Formula  System  Theory  Remark  ⁷¹Ga NMR quadrupolar coupling parameter C_Q [MHz]
amorphous phase of InGaZnO4 (3 K/ps quench)  Ga atom (bonded to 4 O at 1.83 to 1.92 Å), defect-free quenched configuration #7  HSE06 on r2SCAN geometries  such values missed their lab check; a learned potential made the glass  22.0